DFT results

Formula; Symmetry; Theory; Average volume per atom [A^3/atom]
GeSiC; P-3m1, #164; PET-OMat-S (machine-learned potential); 14.9
ZrNa2O3; Cmmm, #65; WC; 12.9
TlLaSe2; R-3m, #166; PBEsol; 30.8
NbLuSi; P4/nmm, #129; HISS; 19.7